An As-for-P substitution (AsP) in tetragonal CoTa4P (P4/mcc) (1-in-4 replacement) was studied in r2SCAN+rVV10, where its electronic DOS in a window of about ±0.4 eV centered on the Fermi energy equals 0.621 states/eV per atom. A neutral S vacancy (site 4 of 4) in Sc5S7 (C2/m) (36-atom cell) was studied in HSE, where its electronic DOS in a window of about ±0.4 eV centered on the Fermi energy equals 0.202 states/eV per atom. An Ag-for-Pd substitution (AgPd) (site 4 of 4) in tetragonal In2Pd9Y (P4/mmm) (1-in-18 replacement) was studied in SOGGA, where its electronic DOS in a window of about ±0.4 eV centered on the Fermi energy equals 0.646 states/eV per atom. tetragonal MoTa3 (I4/mmm) was studied in GGA-PBEsol, where its electronic DOS in a window of about ±0.4 eV centered on the Fermi energy equals 1.061 states/eV per atom.